Computed values

| compound | system | theory | remark | result |
|---|---|---|---|---|
| Cl₂ on clean Ti(0001) | coverage 0.84 per nm², reacted: split into 2 × Cl (on Ti), 1 Cl-Cl bond opened | r2SCAN+rVV10 | the slab's magnetism is unchecked; the slab's magnetism is probably much exaggerated | adsorbate-induced work function change 0.00 eV; absolute Hirshfeld spin moment of the adsorbate 0.26 μ_B |
| C₂H₂ on a distorted clean cubic TaN(100) surface | associative (non-dissociative) adsorption at 0.65 nm⁻² | r2SCAN+rVV10 | the thin slab distorts; the surface is metastable, as it has a lower form; a bond of the surface opens | adsorbate-induced work function change 0.10 eV |